Simulation summary

r2SCAN, from the optical spectrum gives Ni3Al2Si4 (space group No. 164) a Drude plasma energy ħω_p of 6.10 eV.

DFT (LDA) gives BiSbTe (space group P3m1) (compare: elements) a theoretical Kohn–Sham gap in the local-density approximation (LDA) of 0.00 eV.